Calculated properties

Within PET-OMat-S+D3(BJ) (machine-learned potential), monoclinic Co$_2$SbAsS$_2$ (P2$_1$) is found to have a mean atomic volume of 15.0 Å^3/atom.
orthorhombic VTaO$_4$(010) (Cmmm) (6.7 Å thin film) was studied in DFT-PBE, where its mean NN distance equals 1.950 Å, its separation of the film's two opposite outermost atomic planes equals 6.153 Å and its separation of the closest pair of atoms equals 1.907 Å.
Within HSEsol, an ultrathin sheet of ZrTiSeS$_3$O$_2$ (remark: doubtful) is found to have an ionization potential (IP) of 5.80 eV.
Within DFT-PBEsol, Ag substituting for Mg (10-fold site) in Mg4AlSb (R-3m) (1 in 16) is found to have a mean density of states in a window of roughly ±0.4 eV centred on E$_F$ of 0.229 states/eV per atom.